DFT results

a-InZnO (In:Zn = 5:1), O atom (bonded to 4 In at 2.18 to 2.45 Å), pristine structure from quench run 5 by r2SCAN with semicore states (remark: such values missed their lab check; a learned potential made the glass; the sign means little, as η is near 1) => ¹⁷O C_Q -2.71 MHz